- CaPd12Sn3 (P4/mmm), Sb substituting for Sn (site 2 of 2), 1 in 6: HSE06 substitution energy 0.24 eV
- ordered Cd₀.₃₇₅Hg₀.₅Zn₀.₁₂₅S (Pm, No. 6), silver-for-cadmium substitution (Ag_{Cd}) (site 3 of 3), substituted fraction x = 1/6: PBEsol substitution energy 1.81 eV
- Ga₂Mo₂C (P6₃/mmc, No. 194), silicon-for-molybdenum substitution (Si_{Mo}), substituted fraction x = 1/16: HSE06 (remark: doubtful) substitution energy 2.96 eV
- cubic Laves phase Co₂Ti, lead-for-titanium substitution (Pb_{Ti}), substituted fraction x = 1/8: PET-OMat-S (machine-learned potential) substitution energy 1.94 eV